First-principles data

formula	symmetry	theory	static dielectric constant κ
Ir1 Mn1 O6 Sr1	P312, #149	r²SCAN+U and HSE06	15
Eu1 O8 Rb1 S2	C2/c, #15	r²SCAN and HSE06	9